DFT results

gaseous Sn(acac), name: (acetylacetonato)tin by ωB97X-D3(BJ) => Hirshfeld charge on the Sn atom 0.16 e, Hirshfeld charge on the acetylacetonato ligand -0.16 e, Hirshfeld spin population on the Sn atom 0.91, Hirshfeld spin population on the acetylacetonato ligand 0.10
gaseous SnFBr⁺, doublet, cation of: bromofluorotin by ωB97X-D3(BJ) => Hirshfeld charge on the Sn atom 1.01 e, Hirshfeld charge on the F atom -0.19 e, Hirshfeld charge on the Br atom 0.17 e, Hirshfeld spin population on the Sn atom 0.50, Hirshfeld spin population on the F atom 0.12, Hirshfeld spin population on the Br atom 0.38
gaseous SnMe(NH2), name: amido(methyl)tin by ωB97X-D3(BJ) => Hirshfeld charge on the Sn atom 0.35 e, Hirshfeld charge on the methyl ligand -0.18 e, Hirshfeld charge on the amido ligand -0.17 e
gaseous SnMe3Cl⁺, doublet, cation of: chlorotrimethyltin by ωB97X-D3(BJ) => Hirshfeld charge on the Sn atom 0.69 e, least positive Hirshfeld charge on one methyl ligand 0.07 e, most positive Hirshfeld charge on one methyl ligand 0.29 e, Hirshfeld charge on the Cl atom -0.11 e, Hirshfeld spin population on the Sn atom 0.15, lowest Hirshfeld spin population on one methyl ligand 0.04
gaseous SnMe2(vinyl), name: dimethyl(vinyl)tin by ωB97X-D3(BJ) => Hirshfeld charge on the Sn atom 0.37 e, Hirshfeld charge on each methyl ligand -0.12 e, Hirshfeld charge on the vinyl ligand -0.14 e, Hirshfeld spin population on the Sn atom 0.72, Hirshfeld spin population on each methyl ligand 0.09, Hirshfeld spin population on the vinyl ligand 0.10
gaseous SnMeCl2, name: dichloro(methyl)tin by ωB97X-D3(BJ) => Hirshfeld charge on the Sn atom 0.47 e, Hirshfeld charge on the methyl ligand -0.03 e, Hirshfeld charge on each Cl atom -0.22 e, Hirshfeld spin population on the Sn atom 0.61, Hirshfeld spin population on the methyl ligand 0.20, Hirshfeld spin population on each Cl atom 0.10
gaseous SnMe2(NH2)2, name: diamidodimethyltin by ωB97X-D3(BJ) => Hirshfeld charge on the Sn atom 0.60 e, Hirshfeld charge on each methyl ligand -0.09 e, Hirshfeld charge on each amido ligand -0.21 e
gaseous Sn(iPr)(NMe2)3⁺, doublet, cation of: tris(dimethylamido)(isopropyl)tin by ωB97X-D3(BJ) => Hirshfeld charge on the Sn atom 0.65 e, Hirshfeld charge on the isopropyl ligand 0.07 e, least positive Hirshfeld charge on one dimethylamido ligand -0.07 e, most positive Hirshfeld charge on one dimethylamido ligand 0.40 e, Hirshfeld spin population on the Sn atom 0.02, Hirshfeld spin population on the isopropyl ligand 0.00